Computed values

Zr2In3Al3 [P-4m2, #115] / LDA / density of states N(E) averaged over approximately E_F ± 0.2 eV: 0.503 states/eV per atom
In2VCS [P-6m2, #187] / PBEsol / density of states N(E) averaged over approximately E_F ± 0.2 eV: 0.646 states/eV per atom / spin polarization P close to the Fermi level: 34.63 % / maximum site-projected spin moment: 0.438 μB
AsGaSe2Te [R3m] / PBE+D3(BJ) / density of states N(E) averaged over approximately E_F ± 0.2 eV: 0.161 states/eV per atom
FeCoB2 [Pmc21] / r²SCAN / density of states N(E) averaged over approximately E_F ± 0.2 eV: 0.371 states/eV per atom / spin polarization P close to the Fermi level: -38.71 % / maximum site-projected spin moment: 1.633 μB